Calculated properties

crystal; symmetry; theory; remark; calculated bandgap [eV]
double perovskite TaInBa2O6; -; HSE06 hybrid DFT; -; 5.95
ordered Zr0.5Ti0.5S2; P2/m, no. 10; HSE06 hybrid DFT; -; 1.19
NbCu3TeSe3; R3m, no. 160; DD-r2SCANH with spin-orbit coupling; -; 2.00
CuSmBaS3; Cmcm, no. 63; HSE06 hybrid DFT; 4f levels left out; 2.10